formula & symmetry & system & theory & result \\
\hline
LiGaS$_{2}$ & Pmn2$_{1}$, No. 31 & (100)-oriented surface, 5.7-Å-thick slab & GGA-PBEsol & mean distance to the nearest neighbour 2.240 Å; distance between the film's outermost nuclei 4.297 Å; shortest distance between two atoms 2.144 Å \\
Y$_{2}$Sc$_{2}$InN$_{5}$ & I4/mmm, No. 139 & (110)-oriented surface, 7.1-Å-thick slab & GGA-PBE & mean distance to the nearest neighbour 2.258 Å; distance between the film's outermost nuclei 4.820 Å; shortest distance between two atoms 2.154 Å \\
RuO$_{2}$ & P4$_{2}$/mnm, No. 136 & (001)-oriented surface, 20.1-Å-thick slab & GGA-PBEsol & mean distance to the nearest neighbour 1.912 Å; distance between the film's outermost nuclei 18.39 Å; shortest distance between two atoms 1.822 Å \\
HfZrGe2 & Pmmn & (100) surface, 4.0 Å film & GGA-PBE & mean distance to the nearest neighbour 2.760 Å; distance between the film's outermost nuclei 2.516 Å; shortest distance between two atoms 2.711 Å \\
Al$_{2}$PAs & R3m, No. 160 & (11$\bar{2}$0)-oriented surface, 7.9-Å-thick slab & GGA-PBEsol & mean distance to the nearest neighbour 2.365 Å; distance between the film's outermost nuclei 6.582 Å; shortest distance between two atoms 2.327 Å \\
ZnSiS$_{3}$ & Cc, No. 9 & (010)-oriented surface, 16.7-Å-thick slab & GGA-PBEsol & mean distance to the nearest neighbour 2.124 Å; distance between the film's outermost nuclei 15.24 Å; shortest distance between two atoms 2.025 Å \\
InGaSSe & R3m, No. 160 & two-dimensional crystal, layer number N = 1 & PBE+D3(BJ) & mean distance to the nearest neighbour 2.509 Å; height between the outermost atoms 5.023 Å; lattice constant a 3.816 Å \\
ZrOSe & P4/nmm, No. 129 & (100)-oriented surface, 7.3-Å-thick slab & r²SCAN & mean distance to the nearest neighbour 2.338 Å; distance between the film's outermost nuclei 6.655 Å; shortest distance between two atoms 2.027 Å \\
SbAsI$_{6}$ & R3, No. 146 & two-dimensional crystal, layer number N = 1 & r2SCAN+D3(BJ) & mean distance to the nearest neighbour 2.897 Å; height between the outermost atoms 3.436 Å; lattice constant a 7.320 Å \\
HfMoSi & Pnma, No. 62 & (001)-oriented surface, 8.1-Å-thick slab & GGA-PBEsol & mean distance to the nearest neighbour 2.564 Å; distance between the film's outermost nuclei 6.446 Å; shortest distance between two atoms 2.482 Å \\
AsN & Cmc2$_{1}$, No. 36 & two-dimensional crystal, 2L & rev-vdW-DF2 & mean distance to the nearest neighbour 1.910 Å; height between the outermost atoms 7.264 Å; mean spacing of the layers 5.087 Å \\
W$_{3}$Mo & Cmmm, No. 65 & (010)-oriented surface, 6.7-Å-thick slab & LDA & mean distance to the nearest neighbour 2.658 Å; distance between the film's outermost nuclei 4.309 Å; shortest distance between two atoms 2.652 Å \\
HfC & - & thin film exposing the (001) face, t ≈ 12 Å, outermost Hf atoms replaced with Nb & GGA-PBEsol & mean distance to the nearest neighbour 2.175 Å; height between the outermost atoms 9.067 Å; distance from a replaced site to the nearest atom of the rest of the film 2.034 Å \\
θ-Al$_{2}$Cu & - & (101)-oriented surface, 5.6-Å-thick slab & r²SCAN & mean distance to the nearest neighbour 2.460 Å; distance between the film's outermost nuclei 4.218 Å; shortest distance between two atoms 2.407 Å \\
L10 PdNi & - & (110)-oriented surface, 7.5-Å-thick slab & GGA-PBEsol & mean distance to the nearest neighbour 2.528 Å; distance between the film's outermost nuclei 5.726 Å; shortest distance between two atoms 2.486 Å \\
wurtzite HgS & P63mc & (10-10) surface, 10.8 Å film & r²SCAN & mean distance to the nearest neighbour 2.503 Å; distance between the film's outermost nuclei 8.986 Å; shortest distance between two atoms 2.439 Å \\